DFT results

| Formula | Symmetry | System | Functional | Remark | Initial-state C 1s ΔBE referenced to the defect-free host (1 atom, distance to defect center 2.1 Å, algebraic minimum over 2 nonequivalent sites at that distance) [eV] | Average initial-state C 1s core-level shift (CLS, binding-energy scale) from pristine bulk for 3 atoms in the shell 2.1 Å from the defect center, higher in value of the shell's 2 environments [eV] | Initial-state C 1s core-level shift (CLS) in binding energy vs. pristine bulk, mean over 5 atoms 3.6 Å from the defect centre [eV] |
|---|---|---|---|---|---|---|---|
| 4H-silicon carbide | #186 | Ru interstitial (Ru$_\text{i}$), 4H polytype, charge -2 | DFT (r2SCAN) | such values missed their lab check | -0.80 | -0.73 | -0.67 |